Simulation summary

ZnNi$_6$W (No. 65), (011) slab | r2SCAN meta-GGA | surface energy: 2.3 J/m2
La$_2$BaO$_4$ (No. 227) | r²SCAN+rVV10, with faces that a learned potential relaxed and DFT didn't | formation energy of a 5 nm particle, from slabs that a learned potential relaxed and DFT didn't: -3.284 eV per atom
chalcopyrite SnMgAs$_2$, (110) slab | r2SCAN meta-GGA | ionization energy: 5.4 eV
Cd2Sn2SbP3 (C2), (11-1) surface | r²SCAN+rVV10 | surface energy: 0.7 J/m2
Ag$_{26}$SrF$_{27}$ (No. 225), (100) slab | r2SCAN meta-GGA | surface energy: 0.4 J/m2
MoV$_7$Ag$_8$F$_{48}$ (No. 2) | HSE06 hybrid DFT | theoretical band gap: 0.8 eV
B-type Sc2O3 (C2/m), Cu on Sc's site | r²SCAN, against HSE06's band edges | defect's donor level, below the conduction-band bottom: 4.41 eV | defect's acceptor level, above the valence-band top: 1.93 eV | defect's deepest level, from the nearer band edge: 1.93 eV
Sr2Ho3Te6 (C2/m) | r2SCAN meta-GGA | energy of formation: -1.8 eV/atom
MgGeB$_2$O$_6$ (No. 148), neutral O vacancy, under oxygen-rich conditions | r2SCAN meta-GGA | defect formation energy: 6.0 eV
ordered Sc$_2$Te$_{2.5}$S$_{0.5}$ (No. 12) | r²SCAN+rVV10 | shear modulus: 26 GPa | Young's modulus: 65 GPa
chalcopyrite CuGaTe2 (I-42d) | r²SCAN+rVV10 | elongation of the equilibrium shape: 1.11 | flatness of the equilibrium shape: 1 | share of the equilibrium shape on its main form of face: 53 % | mean surface energy of the equilibrium shape: 0.53 J/m² | formation energy of a 5 nm particle: -0.204 eV per atom | sphericity of the equilibrium shape: 0.92
V$_3$TaC (No. 62), (103) slab | GGA-PBEsol | surface energy: 3.2 J/m2
Zr$_2$SeS$_2$ (No. 12) | r²SCAN+rVV10 | net moment: 0.0 μB/atom
orthorhombic Y2TiO5 (Pnma), interstitial P | the study of a defect (r²SCAN, against HSE06's band edges) | defect's formation energy in mid-gap, under the growth that favours it: 1.60 eV | interstitial's formation energy in mid-gap, from its element: 1.51 eV
W$_5$Nb$_2$ (No. 166) | r2SCAN meta-GGA | energy of formation: -0.1 eV/atom
U-Fe-Zn compound UFeZn<sub>2</sub> (P2<sub>1</sub>/m) | r2SCAN meta-GGA | bulk modulus: 100 GPa
Ni$_7$MnAs$_2$ (No. 139) | r2SCAN meta-GGA | density: 8.24 g/cm³ | energy above competing phases: 49 meV/atom | cohesive energy: 4.34 eV/atom | states at Fermi level: 0.62 per eV per atom
NbBaCsSe$_4$ (No. 11) | r²SCAN+rVV10 | elongation of the equilibrium shape: 1.19 | flatness of the equilibrium shape: 1.382 | share of the equilibrium shape on its main form of face: 32 % | mean surface energy of the equilibrium shape: 0.26 J/m² | formation energy of a 5 nm particle: -1.469 eV per atom | sphericity of the equilibrium shape: 0.87
AgAsS (No. 62) | DD-RSH-CAM with spin-orbit coupling | theoretical band gap: 0.7 eV
Hg$_3$Gd (No. 194) | r2SCAN meta-GGA | energy of the cheapest swap of two unlike atoms: 1.70 eV
Ga$_2$MgGeN$_4$ (No. 121), (102) slab | r²SCAN+rVV10 | surface energy: 2.2 J/m2
InCdY$_2$ (No. 225) | r2SCAN meta-GGA | net moment: 0.0 μB/atom
shandite-type SnInCo$_3$S$_2$, (01$\bar{1}$5) slab, without spin polarization | r²SCAN+rVV10 | surface energy: 1.3 J/m2
Ga$_3$Zr$_5$ (No. 193) | r²SCAN+rVV10 | energy of formation: -0.6 eV/atom